{"formula": "Al2S3 (aluminum sulfide)", "sg": "#166", "xc": "vdW-DF-cx", "magnetic moment [μB/atom]": 0.00}
{"formula": "Rb2C2O4", "sg": "#55", "xc": "r2SCAN+rVV10", "magnetic moment [μB/atom]": 0.00}
{"formula": "Bi4Te5S", "sg": "#166", "xc": "HSE06+D3", "magnetic moment [μB/atom]": 0.00}
{"formula": "Cd2Te3O9", "sg": "P21/c", "xc": "r2SCAN+rVV10", "magnetic moment [μB/atom]": 0.00}